DFT results

formula & space group & system & experiment & functional & remark & result \\
\hline
CaCu$_2$ScTa & I-4m2, tetragonal & - & - & GGA-PBEsol & - & bulk resistivity at room temperature 155.7 uOhm cm \\
4H-Ge & P63/mmc & -1.6% uniaxial strain along [11-20] & unstrained Ge (diamond, Fd-3m): highest zone-centre phonon = 300.7 cm⁻¹ (single crystal, 298 K, Raman scattering) & Tersoff (force field) & without LO-TO splitting & highest Γ-point phonon frequency 340 cm⁻¹ \\
Ga2InB2P5 & Cm & - & - & GGA-PBEsol & without LO-TO splitting & highest Γ-point phonon frequency 669 cm⁻¹ \\
MgSiO3 post-perovskite & Cmcm & - & MgSiO3 (enstatite, Pbca): band gap = 8.8 eV (300 K, normal-incidence specular reflectance) & WC & - & calculated lowest direct bandgap 5.134 eV \\